Compound, Symmetry, System, Method, Remark, Result
HfPt₂Ga, P6₃/mmc, (11-20) plane strained biaxially by +1.5%, GGA-PBEsol, -, volume per atom 17 A^3/atom
NbAu₅, P2/m, -, WC, -, DOS within ~0.4 eV of EF 0.771 states/eV per atom
MgZnO₂, P4/mmm, -, r²SCAN, -, direction-averaged lattice contribution to the thermal conductivity at 300 K 21.03 W/(m·K); phonon thermal conductivity perpendicular to the c-axis at 300 K 21.34 W/(m·K); phonon thermal conductivity along the c-axis at 300 K 20.42 W/(m·K); average lattice thermal conductivity of the isotopically pure crystal at 300 K 21.61 W/(m·K)
RuCuAl₂, Fm-3m, -, HSE12s, -, calculated energy band gap 0.0 eV
Be₄ZnSe₅, I-4m2, -, SevenNet-l3i5 (machine-learned potential), -, minimum optical phonon frequency ω_min at the Γ point (imaginary modes negative) 67.29 1/cm
YGaSe₂, R-3m, -, GGA-PBEsol, -, elastic stiffness constant C44 37.31 GPa; Voigt-Reuss-Hill Poisson ratio ν_VRH 0.223; vL (polycrystal) 3.954 km/s; polycrystalline transverse sound velocity 2.360 km/s; Debye temperature (elastic) 265.4 K
YTi₅Al₄, P4/mmm, -, PET-OMat-S (machine-learned potential), without LO-TO splitting, highest-frequency Γ mode without LO–TO splitting 307 1/cm
Au₂PtZn₄, R-3m, -, HSE, -, DOS within ~0.2 eV of EF 0.181 states/eV per atom
BaCu₄P₂, Cmmm, -, MACE-MPA-0 (machine-learned potential), without LO-TO splitting, highest-frequency Γ mode without LO–TO splitting 313 1/cm
RuCu, P4/nmm, -, r²SCAN, -, theoretical density 10.77 g/cm^3; mean NN distance 2.516 Å; a-axis lattice constant 2.702 Å; c-axis length 6.952 Å; mean distance between the ruthenium site and the 13 closest atoms 2.696 Å
LaIn₃Cu₄O₈, R-3m, -, GGA-PBEsol, doubtful, harmonic average of the effective mass of holes over crystal directions 2.801 m_0
Au₇Ge, Fm-3m, -, GGA-PBEsol, -, volume per atom 17 A^3/atom
Na₂LiTaSSe₃, Cm, -, GGA-PBEsol, -, conduction-band effective mass 1.64 m_0
Na₃Ag₃Sb₂, R-3m, -, r2SCAN+rVV10, doubtful, conduction-band effective mass 0.19 m_0
BaSr₅SSe₃Te₂, Cm, -, GAM, -, calculated energy band gap 2.0 eV
Co₂AlSi, Fm-3m, (110) plane strained biaxially by +1.6%, HSE, -, DOS within ~0.2 eV of EF 0.201 states/eV per atom; spin polarization around the Fermi energy 22.10 %; max. atomic spin moment ms 0.947 Bohr magnetons; E(ε) − E(0) 6.500 meV/atom; mean in-plane stress σ∥ (positive = tensile) 5.792 GPa